DFT results

At the DFT-r2SCAN level, TcAu2Tl5 (P21/m) shows a net moment of 0.00 μB per atom.

According to DFT-HSE06, monoclinic B₃N₃I₂ (C2) has a computed least direct gap of 1.91 eV.

At the r2SCAN+rVV10 level, monoclinic LaBiRuO₅ (P2₁/c) shows a density of 8.61 g/cm³, an energy above competing phases of 40 meV/atom, a cohesive energy of 5.52 eV/atom and a states at Fermi level of 0.19 per eV per atom.

According to DFT-r2SCAN, Y3ZrH8 (Pm-3m) has an energy of formation of -0.76 eV per atom.